| Formula | Space group | Method | Result |
|---|---|---|---|
| AgCuCdSiSe4 | I-4 | r²SCAN | enthalpy of formation -0.45 eV atom⁻¹ |
| Li3FeO3 | Pnma, No. 62 | spin-polarised G0W0 from HSE06 | energy of the lowest unoccupied d state relative to the CBM (G0W0 on HSE06) 0.00 eV |